According to DFT (r2SCAN), the Sc2BiO(100) surface in P4/nmm (d_slab = 10.5 Å) has an electron work function of 3.21 eV.
At the DFT-LDA level, a (10-11) surface slab of IrRh2In4 (slab thickness of about 8 Å, indexed in the ordered cell, In atoms nearest the surface replaced with Al) shows an electron work function of 4.24 eV.
At the r2SCAN+rVV10 level, the (100) surface of Co2PtNi in I4/mmm (3.6 Å film) shows an electron work function of 4.92 eV.
At the DFT (r2SCAN) level, the NiAgSe3(010) surface in C2/m (d_slab = 5.8 Å) shows an electron work function of 5.47 eV.
At the HSE03 level, the SrRhZn(100) surface in P4/nmm (d_slab = 11.2 Å) shows an electron work function of 2.86 eV.
At the DFT-LDA level, the HfPtGe(001) surface in Pnma (d_slab = 19.1 Å) shows an electron work function of 4.49 eV.
At the HISS+SOC level, the (001) surface of Hf2N in Pnnm (9.6 Å film) shows an electron work function of 3.17 eV.
According to DFT (PBEsol), the TiPd2In(10-10) surface in P6_3/mmc (d_slab = 7.6 Å) has an electron work function of 4.56 eV.
At the DFT (r2SCAN) level, the (010) surface of Ti3Ir2NiIn2Al in Amm2 (6.3 Å film) shows an electron work function of 4.49 eV.
At the HSE12 level, the AlCu(010) surface in P2_1/m (d_slab = 11.9 Å) shows an electron work function of 4.65 eV.
At the HSE12s level, a (110) surface slab of Pd2AuBi (≈9 Å thick, Au → Ag substitution at the outermost Au sites) shows an electron work function of 4.50 eV.
At the hybrid DFT (HSE06) level, the YRh2Sn(10-10) surface in P6_3/mmc (d_slab = 11.5 Å) shows an electron work function of 3.81 eV.